First-principles data

Q: What does r2SCAN give for a Ga atom (with a share of the trapped electrons; neighbours O at 1.86, 1.87 and 1.94 Å; nearest metal In at 2.76 Å; 1.69 Å from the defect) at an O vacancy (charge 0; the missing O was bonded to 2 In and 2 Ga; nearest metals Ga at 1.7 Å, In at 1.8 Å, In at 2.4 Å, Ga at 2.5 Å and In at 3.3 Å) in low-density a-InGaZnO4 model with ρ = 5.53 g·cm⁻³ (remark: such values missed their lab check; a learned potential made the glass)?
A: The C_Q(⁷¹Ga) is -15.2 MHz and the EFG tensor asymmetry is 0.63.

Q: What does r2SCAN give for a Ga atom (bonded to 4 O at 1.85 to 1.89 Å) in In-Ga-Zn oxide (amorphous, 2:1:1 metal atomic ratio) (pristine structure from quench run 3) (remark: such values missed their lab check; a learned potential made the glass)?
A: The C_Q(⁷¹Ga) is -8.4 MHz and the EFG tensor asymmetry is 0.18.

Task: estimate the r2SCAN result for a Ga atom (bonded to 5 O; 3.58 Å from the defect) at interstitial H (charge +1; as a hydroxyl; nearest metals Ga at 2.4 Å, Ga at 2.5 Å, In at 2.6 Å, In at 2.9 Å and In at 3.1 Å) in non-crystalline In-Ga oxide of metal composition In:Ga = 1:2 (remark: such values missed their lab check; a learned potential made the glass).
Answer: C_Q(⁷¹Ga) 24.6 MHz and EFG tensor asymmetry 0.09

Q: What does r2SCAN give for a Ga atom (bonded to 4 O; 3.73 Å from the defect) at interstitial H (charge +1; as a hydroxyl; nearest metals In at 2.4 Å, In at 2.8 Å, Zn at 2.8 Å, In at 2.8 Å and In at 2.9 Å) in In-Ga-Zn oxide (amorphous, 3:1:1 metal atomic ratio) (remark: such values missed their lab check; a learned potential made the glass)?
A: The C_Q(⁷¹Ga) is 19.9 MHz and the EFG tensor asymmetry is 0.50.

Q: What does LAK on r²SCAN geometries give for a Ga atom (bonded to 4 O; 2.65 Å from the defect) at interstitial H (charge +1; as a hydroxyl; nearest metals Ga at 2.4 Å, Ga at 2.4 Å, Zn at 2.4 Å, Ga at 2.7 Å and Zn at 2.8 Å) in In-Ga-Zn oxide (amorphous, 1:2:1 metal atomic ratio) (remark: such values missed their lab check; a learned potential made the glass)?
A: The C_Q(⁷¹Ga) is 16.2 MHz.

Task: estimate the HSE06 on r²SCAN geometries result for a Ga atom (bonded to 5 O; 3.91 Å from the defect) at interstitial H (charge +1; as a hydroxyl; nearest metals Zn at 2.2 Å, Zn at 2.4 Å, Zn at 2.5 Å, Ga at 2.7 Å and Zn at 2.9 Å) in amorphous Ga-Zn oxide (Ga:Zn = 2:1) (remark: such values missed their lab check; a learned potential made the glass).
Answer: C_Q(⁷¹Ga) 10.3 MHz

Task: estimate the r2SCAN result for a Ga atom (bonded to 5 O; 3.87 Å from the defect) at interstitial H (charge +1; as a hydroxyl; nearest metals Zn at 2.4 Å, Ga at 2.6 Å, Ga at 2.6 Å, Zn at 2.8 Å and Zn at 2.8 Å) in non-crystalline Ga-Zn oxide of metal composition Ga:Zn = 5:1 (remark: such values missed their lab check; a learned potential made the glass).
Answer: C_Q(⁷¹Ga) 21.2 MHz and EFG tensor asymmetry 0.84

Q: What does LAK on r²SCAN geometries give for a Ga atom (bonded to 4 O; 3.21 Å from the defect) at an O vacancy holding two H (charge +2; as one H on metal and a hydroxyl; the missing O was bonded to 3 In; nearest metals In at 1.8 Å, In at 2.3 Å, In at 2.3 Å, In at 3.2 Å and In at 3.6 Å) in In-Ga-Zn oxide (amorphous, 10:1:1 metal atomic ratio) (remark: such values missed their lab check; a learned potential made the glass)?
A: The C_Q(⁷¹Ga) is 12.2 MHz.